compound, symmetry, system, theory, remark, result
amorphous In-Zn mixed oxide with a molar In-to-Zn ratio of 1:3, -, "In atom (with a share of the trapped electrons; neighbours O at 2.09, 2.22, 2.28 and 2.34 Å; nearest metal In at 2.88 Å; 2.95 Å from the defect) at interstitial H (charge -1; as a hydroxyl; nearest metals Zn at 2.3 Å, Zn at 2.3 Å, Zn at 2.4 Å, Zn at 2.5 Å and Zn at 2.7 Å)", LAK ΔSCF on r²SCAN geometries, "not checked against measurements; a learned potential made the glass; it may ionize in a larger cell; metals trap two of the electrons, and in HSE06 such forms are almost never as stable as charge +1; includes a lasting rearrangement of the glass; without the cell's charged background, about 0.2 eV higher per unit of positive charge", ΔEB(In 3d) with respect to the pristine-film In average -0.28 eV
bixbyite In2O3, Ia-3, "Al on In's site next to interstitial H, charge +1, on the In site with 6 O at 2.18 Å, atom: In with 6 O at 2.10 to 2.62 Å, 3.4 Å from the defect", HSE06 ΔSCF on r²SCAN geometries, "such values missed their lab check, which had only other elements", In 3d core-level shift relative to the same site in the perfect crystal 0.68 eV; In 3d core-level binding energy shift relative to the average over In sites in the perfect crystal 0.69 eV
amorphous In-Zn oxide (In:Zn = 5:1), -, "In atom (with a share of the trapped electrons; neighbours O at 2.12, 2.16 and 2.19 Å; nearest metal Zn at 2.78 Å; 2.99 Å from the defect) at interstitial H (charge -1; as a hydroxyl; nearest metals Zn at 2.5 Å, In at 2.6 Å, In at 2.8 Å, In at 2.9 Å and In at 2.9 Å)", r²SCAN ΔSCF, "not checked against measurements; a learned potential made the glass; it may ionize in a larger cell; metals trap two of the electrons, and in HSE06 such forms are almost never as stable as charge +1; includes a lasting rearrangement of the glass; without the cell's charged background, about 0.2 eV higher per unit of positive charge", ΔEB(In 3d) with respect to the pristine-film In average -0.57 eV
amorphous In-Ga-Zn oxide (In:Ga:Zn = 4:1:1), -, metal with a share of the trapped electrons at an O vacancy holding one H (charge -1; with two electrons trapped on metals), r²SCAN ΔSCF, "not checked against measurements; a learned potential made the glass; without the cell's charged background, about 0.2 eV higher per unit of positive charge; most sites may ionize in a larger cell; some sites aren't minima in HSE06; some sites include a lasting rearrangement of the glass; most sites are probably less stable than at charge +1", "mean In 3d core-level binding-energy shift over 13 In sites (relative to the In mean in the defect-free film) -0.32 eV; In 3d CLS (min. of 13 In sites, site BE minus average In BE in the defect-free film) -0.79 eV; In 3d core-level shift (CLS) from the mean In 3d BE of the defect-free film, maximum across the 13 sites that are In 0.05 eV; average In 3d binding energy shift of the 3 In atoms coordinated by 3 O, with respect to the In average in the defect-free film -0.22 eV; average In 3d binding energy shift of the 6 In atoms coordinated by 4 O, with respect to the In average in the defect-free film -0.43 eV; average In 3d binding energy shift of the 3 In atoms coordinated by 5 O, with respect to the In average in the defect-free film -0.19 eV"
amorphous In-Ga oxide (In:Ga = 3:1), -, "In atom (neighbours O at 2.11, 2.14, 2.15, 2.21, 2.34 and 2.40 Å; nearest metal In at 3.24 Å; 2.05 Å from the defect) at an O vacancy (charge +2; the missing O was bonded to 2 In and 1 Ga; nearest metals In at 2.1 Å, Ga at 2.4 Å, In at 2.8 Å, In at 3.1 Å and In at 3.5 Å)", HSE06 ΔSCF on r²SCAN geometries, "not checked against measurements; a learned potential made the glass; includes a lasting rearrangement of the glass; without the cell's charged background, about 0.2 eV higher per unit of positive charge", ΔEB(In 3d) with respect to the pristine-film In average 0.39 eV
a-Al2O3/a-In3GaZn2O8 stack, -, In atom (bonded to 5 O at 2.05 to 2.40 Å; 3.2 Å from the defect's centre; 5.5 Å into the amorphous In3GaZn2O8 from the interface) at an O vacancy (charge +2; 2.8 Å into the amorphous In3GaZn2O8 from the interface) in a stack, PBEsol ΔSCF on HSE06 geometries, atoms' shifts narrowly missed their lab check; one small model of the interface; includes a wider rearrangement of the stack; atoms move off their sites, "ΔEB(In 3d) referenced to the average line position inside the a-In3GaZn2O8 layer without the defect 0.45 eV; In 3d ΔBE (initial-state part, ref. mean BE inside a-In3GaZn2O8 without the defect) 0.48 eV; In 3d binding energy shift arising from final-state effects, relative to the average line inside the amorphous In3GaZn2O8 in the absence of the defect -0.03 eV"
"In-Ga-Zn oxide (amorphous, 4:2:3 metal atomic ratio)", -, "In atom (neighbours O at 2.09, 2.19, 2.22 and 2.29 Å; H at 1.74 Å; nearest metal Zn at 2.92 Å; 1.74 Å from the defect) at interstitial H (charge -1; as H on metal; nearest metals In at 1.7 Å, In at 2.4 Å, In at 3.1 Å, Zn at 3.3 Å and Zn at 3.6 Å)", LAK ΔSCF on r²SCAN geometries, "not checked against measurements; a learned potential made the glass; usually not the lowest form at this charge; without the cell's charged background, about 0.2 eV higher per unit of positive charge", ΔEB(In 3d) with respect to the pristine-film In average -0.26 eV
amorphous InGaZnO4, -, "In atom (with a share of the trapped electrons; neighbours O at 2.17, 2.28 and 2.34 Å; nearest metal In at 2.97 Å; 3.02 Å from the defect) at interstitial H (charge -1; as a hydroxyl; nearest metals Ga at 2.5 Å, Ga at 2.5 Å, Ga at 2.8 Å, Ga at 2.9 Å and In at 3.0 Å)", HSE06 ΔSCF on r²SCAN geometries, "not checked against measurements; a learned potential made the glass; metals trap two of the electrons, and in HSE06 such forms are almost never as stable as charge +1; includes a lasting rearrangement of the glass; without the cell's charged background, about 0.2 eV higher per unit of positive charge", ΔEB(In 3d) with respect to the pristine-film In average -0.09 eV
amorphous In-Zn mixed oxide with a molar In-to-Zn ratio of 2:1, -, "In atom (with a share of the trapped electrons; neighbours O at 2.08, 2.13 and 2.13 Å; nearest metal In at 2.71 Å; 3.49 Å from the defect) at interstitial H (charge -1; as a hydroxyl; nearest metals Zn at 2.2 Å, In at 2.6 Å, Zn at 2.9 Å, In at 3.1 Å and In at 3.1 Å)", r²SCAN ΔSCF, "not checked against measurements; a learned potential made the glass; the structure isn't a minimum in HSE06; it may ionize in a larger cell; metals trap two of the electrons, and in HSE06 such forms are almost never as stable as charge +1; includes a lasting rearrangement of the glass; without the cell's charged background, about 0.2 eV higher per unit of positive charge", ΔEB(In 3d) with respect to the pristine-film In average -0.01 eV
"In-Ga-Zn oxide (amorphous, 10:1:1 metal atomic ratio)", -, "In atom (neighbours O at 2.08, 2.11, 2.21 and 2.39 Å; H at 1.80 Å; nearest metal Ga at 3.29 Å; 1.8 Å from the defect) at interstitial H (charge -1; as H on metal; nearest metals In at 1.8 Å, In at 2.7 Å, In at 2.7 Å, In at 3.1 Å and In at 3.1 Å)", r²SCAN ΔSCF, "not checked against measurements; a learned potential made the glass; usually not the lowest form at this charge; without the cell's charged background, about 0.2 eV higher per unit of positive charge", ΔEB(In 3d) with respect to the pristine-film In average -0.05 eV
"In-Ga-Zn oxide (amorphous, 2:2:1 metal atomic ratio)", -, "In atom (neighbours O at 2.05, 2.15, 2.26, 2.40 and 2.64 Å; H at 1.72 Å; nearest metal Ga at 3.20 Å; 1.72 Å from the defect) at interstitial H (charge -1; as H on metal; nearest metals In at 1.7 Å, Ga at 2.5 Å, Ga at 2.6 Å, Ga at 3.3 Å and Ga at 3.3 Å)", LAK ΔSCF on r²SCAN geometries, "not checked against measurements; a learned potential made the glass; the structure isn't a minimum in HSE06; usually not the lowest form at this charge; without the cell's charged background, about 0.2 eV higher per unit of positive charge", ΔEB(In 3d) with respect to the pristine-film In average -0.08 eV
"In-Ga-Zn oxide (amorphous, 5:1:6 metal atomic ratio)", -, "In atom (neighbours O at 2.14, 2.18, 2.20, 2.22 and 2.47 Å; H at 1.86 Å; nearest metal Zn at 2.96 Å; 1.86 Å from the defect) at interstitial H (charge -1; as H on metal; nearest metals In at 1.9 Å, Zn at 1.9 Å, Zn at 2.4 Å, In at 2.5 Å and Ga at 3.2 Å)", HSE06 ΔSCF on r²SCAN geometries, "not checked against measurements; a learned potential made the glass; usually not the lowest form at this charge; without the cell's charged background, about 0.2 eV higher per unit of positive charge", ΔEB(In 3d) with respect to the pristine-film In average -0.17 eV
"In-Ga-Zn oxide (amorphous, 1:1:4 metal atomic ratio)", -, "In atom (with a share of the trapped electrons; neighbours O at 2.06, 2.21, 2.29 and 2.31 Å; nearest metal Zn at 2.61 Å; 2.68 Å from the defect) at interstitial H (charge -1; as a hydroxyl; nearest metals Zn at 2.4 Å, Zn at 2.6 Å, Zn at 2.6 Å, Ga at 2.7 Å and In at 2.7 Å)", r²SCAN ΔSCF, "not checked against measurements; a learned potential made the glass; the structure isn't a minimum in HSE06; it may ionize in a larger cell; metals trap two of the electrons, and in HSE06 such forms are almost never as stable as charge +1; without the cell's charged background, about 0.2 eV higher per unit of positive charge", ΔEB(In 3d) with respect to the pristine-film In average -0.77 eV
zinc oxide, -, "In on the Zn site neighboring Cu on the Zn site, charge 0, atom: In with 4 O at 2.03 to 2.12 Å, part of the defect", r²SCAN ΔSCF, "such values missed their lab check, which had only other elements", "In 3d binding energy minus that of indium substituting for zinc in charge state +1 -0.66 eV; initial-state term of ΔEB(In 3d) (reference: In on the Zn site, defect charge +1) -0.57 eV; final-state contribution to the In 3d core-level shift relative to In on the Zn site in charge state +1 -0.09 eV"
amorphous In-Ga mixed oxide with a molar In-to-Ga ratio of 2:1, -, "In atom (neighbours O at 2.09, 2.10, 2.16 and 2.16 Å; H at 1.91 Å; nearest metal In at 3.19 Å; 1.91 Å from the defect) at interstitial H (charge -1; as H on metal; nearest metals In at 1.9 Å, In at 1.9 Å, Ga at 2.5 Å, Ga at 2.6 Å and In at 3.2 Å)", LAK ΔSCF on r²SCAN geometries, "not checked against measurements; a learned potential made the glass; usually not the lowest form at this charge; includes a lasting rearrangement of the glass; without the cell's charged background, about 0.2 eV higher per unit of positive charge", ΔEB(In 3d) with respect to the pristine-film In average 0.43 eV
"In-Ga-Zn oxide (amorphous, 1:3:2 metal atomic ratio)", -, "In atom (neighbours O at 2.11, 2.15, 2.19, 2.20, 2.24 and 2.28 Å; nearest metal Ga at 3.01 Å), defect-free, melt-quenched sample 5", LAK ΔSCF on r²SCAN geometries, not checked against measurements; a learned potential made the glass, ΔEB(In 3d) with respect to the pristine-film In average 0.08 eV
amorphous In-Ga-Zn oxide (In:Ga:Zn = 3:1:2), -, "In atom (neighbours O at 2.14, 2.15, 2.20, 2.25 and 2.26 Å; H at 1.78 Å; nearest metal Zn at 3.00 Å; 1.78 Å from the defect) at interstitial H (charge -1; as H on metal; nearest metals In at 1.8 Å, Ga at 2.2 Å, Zn at 2.3 Å, In at 3.1 Å and In at 3.3 Å)", r²SCAN ΔSCF, "not checked against measurements; a learned potential made the glass; usually not the lowest form at this charge; without the cell's charged background, about 0.2 eV higher per unit of positive charge", ΔEB(In 3d) with respect to the pristine-film In average -0.45 eV
"In-Ga-Zn oxide (amorphous, 5:1:3 metal atomic ratio)", -, "In atom (with a share of the trapped electrons; neighbours O at 2.10, 2.23 and 2.26 Å; nearest metal Zn at 2.55 Å; 2.17 Å from the defect) at an O vacancy holding one H (charge -1; as H on metal; the missing O was bonded to 2 In, 1 Ga and 1 Zn; nearest metals Ga at 2.0 Å, In at 2.2 Å, In at 2.2 Å, Zn at 2.3 Å and In at 3.4 Å)", r²SCAN ΔSCF, "not checked against measurements; a learned potential made the glass; it may ionize in a larger cell; metals trap two of the electrons, and in HSE06 such forms are almost never as stable as charge +1; without the cell's charged background, about 0.2 eV higher per unit of positive charge", ΔEB(In 3d) with respect to the pristine-film In average -0.48 eV
amorphous In-Zn mixed oxide with a molar In-to-Zn ratio of 1:2, -, metal with a share of the trapped electrons at an O vacancy holding one H (charge -1; with two electrons trapped on metals), LAK ΔSCF on r²SCAN geometries, "not checked against measurements; a learned potential made the glass; without the cell's charged background, about 0.2 eV higher per unit of positive charge; most sites may ionize in a larger cell; most sites are probably less stable than at charge +1", "mean In 3d core-level binding-energy shift over 7 In sites (relative to the In mean in the defect-free film) -0.42 eV; In 3d CLS (min. of 7 In sites, site BE minus average In BE in the defect-free film) -0.71 eV; In 3d core-level shift (CLS) from the mean In 3d BE of the defect-free film, maximum across the 7 sites that are In -0.03 eV"
"In-Ga-Zn oxide (amorphous, 3:1:1 metal atomic ratio)", -, "In atom (neighbours O at 2.06, 2.08, 2.12, 2.12 and 2.62 Å; nearest metal Zn at 3.00 Å; 2.59 Å from the defect) at an O vacancy (charge +2; the missing O was bonded to 2 In and 1 Zn; nearest metals In at 2.6 Å, In at 2.6 Å, Zn at 2.9 Å, Ga at 3.1 Å and In at 3.5 Å)", HSE06 ΔSCF on r²SCAN geometries, "not checked against measurements; a learned potential made the glass; includes a lasting rearrangement of the glass; without the cell's charged background, about 0.2 eV higher per unit of positive charge", ΔEB(In 3d) with respect to the pristine-film In average 0.10 eV
HfO2 on InAs(001) with In termination, -, In atom (bonded to 4 As at 2.64 to 2.66 Å; 6.6 Å into the InAs from the interface) in a stack, r²SCAN ΔSCF on HSE06 geometries, atoms' shifts narrowly missed their lab check; one small model of the interface, In 3d binding energy shift relative to the average inside the InAs layer 0.02 eV
amorphous In-Ga-Zn oxide (In:Ga:Zn = 1:2:1), -, "In atom (neighbours O at 2.13, 2.14, 2.18, 2.21, 2.21 and 2.46 Å; nearest metal Zn at 3.22 Å; 2.63 Å from the defect) at interstitial H (charge +1; as a hydroxyl; nearest metals Zn at 2.4 Å, In at 2.6 Å, In at 2.6 Å, Ga at 2.9 Å and Ga at 3.0 Å)", HSE06 ΔSCF on r²SCAN geometries, "not checked against measurements; a learned potential made the glass; without the cell's charged background, about 0.2 eV higher per unit of positive charge", ΔEB(In 3d) with respect to the pristine-film In average 0.32 eV
a-Al2O3/a-InGaZnO4 stack, -, In atom (bonded to 3 O at 2.06 to 2.19 Å and 1 N at 2.16 Å; bonded to the added N; 1.0 Å into the amorphous Al2O3 from the interface) at an O vacancy with added N (charge -1; 2.6 Å into the amorphous Al2O3 from the interface) in a stack, r²SCAN ΔSCF on HSE06 geometries, atoms' shifts narrowly missed their lab check; one small model of the interface; includes a wider rearrangement of the stack; the band offset between the layers probably has the wrong sign, ΔEB(In 3d) referenced to the average line position inside the a-InGaZnO4 layer without the defect 0.33 eV
a-SiO2 on a-InGaZnO4 (model 2), -, In atom (bonded to 5 O at 2.06 to 2.25 Å; 2.7 Å from the defect's centre; 0.3 Å into the amorphous InGaZnO4 from the interface) at an O vacancy with added H (charge +3; 0.4 Å into the amorphous InGaZnO4 from the interface) in a stack, PBEsol ΔSCF on HSE06 geometries, atoms' shifts narrowly missed their lab check; one small model of the interface; includes a wider rearrangement of the stack; atoms move off their sites; the passivant doesn't stay bonded at the defect; a final state kept from drawing electrons into an empty level, "ΔEB(In 3d) referenced to the average line position inside the a-InGaZnO4 layer without the defect 1.41 eV; In 3d ΔBE (initial-state part, ref. mean BE inside a-InGaZnO4 without the defect) 1.32 eV; In 3d binding energy shift arising from final-state effects, relative to the average line inside the amorphous InGaZnO4 in the absence of the defect 0.09 eV"
silicon, -, "substitutional In impurity neighboring a substitutional C impurity, charge -1, atom: In with 1 C at 2.31 Å and 3 Si at 2.56 Å, part of the defect", PBEsol ΔSCF on r²SCAN geometries, "such values missed their lab check, which had only other elements; one k-point can split like atoms by about 0.3 eV", In 3d binding energy minus that of indium substituting for silicon in charge state -1 0.32 eV
amorphous In-Ga-Zn oxide (In:Ga:Zn = 1:1:2), -, "In atom (neighbours O at 2.17, 2.24, 2.27, 2.31 and 2.37 Å; H at 1.76 Å; nearest metal In at 3.33 Å; 1.76 Å from the defect) at an O vacancy holding two H (charge 0; as two H on metals; the missing O was bonded to 2 In and 2 Zn; nearest metals Zn at 1.8 Å, In at 2.2 Å, In at 2.4 Å, Zn at 3.0 Å and Ga at 3.4 Å)", LAK ΔSCF on r²SCAN geometries, not checked against measurements; a learned potential made the glass, ΔEB(In 3d) with respect to the pristine-film In average 0.15 eV
Al2O3 on As-terminated In0.5Ga0.5As(001), -, In atom (bonded to 1 O at 2.25 Å and 3 As at 2.59 to 2.65 Å; bonded to the added O; 5.5 Å into the In0.5Ga0.5As from the interface) at O on As's site with added H (charge 0; 4.4 Å into the In0.5Ga0.5As from the interface) in a stack, PBEsol ΔSCF on HSE06 geometries, atoms' shifts narrowly missed their lab check; one small model of the interface; the alloy is an ordered stand-in, "In 3d core-level shift relative to the same atom in the defect-free structure 0.25 eV; ΔEB^initial(In 3d) vs. the same atom without the defect 0.14 eV; screening part of the defect-induced In 3d core-level shift (same atom, with vs. without the defect) 0.11 eV"